Crystal  Functional  Remark  Ionization energy (adiabatic, cation rearranged) [eV]
gaseous CH3CH2OSi(O)(OCH2CH3)CH2CH2CH2NH2  ωB97M-V//ωB97X-D3(BJ)  not checked against measurements  4.12